Mg₂Ir₂In [P4/mbm], 193Ir Mössbauer spectrum by r2SCAN => δ_IS (Ir, rel. to Ir metal) 0.25 mm/s
BaIrBi2 [Cmcm], 193Ir Mössbauer spectrum by r²SCAN+rVV10 => δ_IS (Ir, rel. to Ir metal) -0.39 mm/s
Co5Ir [Cmmm], 193Ir Mössbauer spectrum by r2SCAN => δ_IS (Ir, rel. to Ir metal) 0.77 mm/s
KBa2IrO4 [I4/mmm], 193Ir Mössbauer spectrum by r2SCAN => δ_IS (Ir, rel. to Ir metal) 0.92 mm/s
Ca2LaIrO6 [P21/c], 193Ir Mössbauer spectrum by r2SCAN => δ_IS (Ir, rel. to Ir metal) -0.11 mm/s
InIrSe₃ [R-3], 193Ir Mössbauer spectrum by r²SCAN+rVV10 => δ_IS (Ir, rel. to Ir metal) -0.98 mm/s
BaCa2LaIr [P4/mmm], 193Ir Mössbauer spectrum by r2SCAN => δ_IS (Ir, rel. to Ir metal) 2.86 mm/s
ScMgNiIr [F-43m], 193Ir Mössbauer spectrum by r2SCAN => δ_IS (Ir, rel. to Ir metal) 1.38 mm/s, Ir quadrupole splitting 0.00 mm/s
IrPS [P2₁/c], 193Ir Mössbauer spectrum by r2SCAN => δ_IS (Ir, rel. to Ir metal) 0.13 mm/s
CuIrSiS₄ [Imma], 193Ir Mössbauer spectrum by r2SCAN => δ_IS (Ir, rel. to Ir metal) -0.70 mm/s
double perovskite Sr₂YIrO₆ [P2₁/c], 193Ir Mössbauer spectrum by r2SCAN => δ_IS (Ir, rel. to Ir metal) -0.06 mm/s
ScIrZn [Cmcm], 193Ir Mössbauer spectrum by r2SCAN => δ_IS (Ir, rel. to Ir metal) 1.17 mm/s